Calculations on P substituting for S (site 4 of 7) in Cd4Zn3S7 [Imm2] (1 in 14) with r2SCAN+D3(BJ)+SOC (remark: doubtful: it includes the strain energy of another functional's geometry) yield a substitution energy of 2.66 eV. Calculations on In-site Hg (Hg(In)) in AgZnInSe3 [Cm, #8] (substitution level 1/6) with DFT (PBEsol) yield a substitution energy of 1.15 eV. Calculations on Zr-site Ti (Ti(Zr)) in CaY2ZrP4 [P2/m, #10] (substitution level 1/4) with DFT (PBEsol) yield a substitution energy of 1.20 eV. Calculations on Re-site Os (Os(Re)) (site 2 of 3) in Cs4Re6Se13 [C2/c, #15] (substitution level 1/12) with DFT (LDA) (remark: doubtful: it includes the strain energy of another functional's geometry) yield a substitution energy of 1.34 eV. With PET-OMat-S (machine-learned potential), we obtain for Pb-site Ti (Ti(Pb)) in α-lead(II) oxide [P4/nmm, #129] (substitution level 1/16) (remark: doubtful: it includes the strain energy of another functional's geometry) a substitution energy of -2.33 eV. Calculations on Al substituting for Hg (site 2 of 2) in Hg3ZnSe4 [I-42m] (1 in 12) with r2SCAN+D3(BJ)-ATM+SOC yield a substitution energy of -1.01 eV. Calculations on Mo-site Pd (Pd(Mo)) in A15 Mo3Ir (substitution level 1/24) with PET-OMAD-S (machine-learned potential) yield a substitution energy of 0.52 eV. Calculations on Te-site P (P(Te)) (site 1 of 2) in Sn5Te6 [C2/m, #12] (substitution level 1/18) with DFT (LDA) (remark: doubtful: it includes the strain energy of another functional's geometry) yield a substitution energy of 0.90 eV. With rSCAN, we obtain for P substituting for B in AlB2-type ScB2 [P6/mmm] (1 in 16) (remark: doubtful: it includes the strain energy of another functional's geometry) a substitution energy of -0.26 eV. With DFT (LDA), we obtain for Y substituting for Te (site 3 of 3) in alpha-As2Te3 [C2/m] (1 in 18) (remark: doubtful: it includes the strain energy of another functional's geometry) a substitution energy of -1.60 eV. Calculations on Ti-site Si (Si(Ti)) in Ti3Sn [Pm-3m, #221] (substitution level 1/24) with DFT (r2SCAN) yield a substitution energy of -0.25 eV. Calculations on Al-site Zn (Zn(Al)) in In2AlBP4 [Amm2, #38] (substitution level 1/4) with DFT (LDA) (remark: doubtful: it includes the strain energy of another functional's geometry) yield a substitution energy of 1.36 eV. With hybrid DFT (HSE06), we obtain for Cu-site Pt (Pt(Cu)) in L12 AuCu3 [Pm-3m, #221] (substitution level 1/24) a substitution energy of -0.38 eV. Calculations on Br-site Te (Te(Br)) (next to 2 Be) in CsBeBr3 [Cmc21, #36] (substitution level 1/18) with GAM (remark: doubtful: it includes the strain energy of another functional's geometry) yield a substitution energy of 2.38 eV. Calculations on As-site N (N(As)) in NiAs-type aluminum arsenide [P63/mmc, #194] (substitution level 1/24) with DFT (PBEsol) yield a substitution energy of 0.02 eV. With r2SCAN+D3(BJ)-ATM+SOC, we obtain for Ge substituting for Pd in B2 PdAl [Pm-3m] (1 in 16) (remark: doubtful) a substitution energy of 2.55 eV.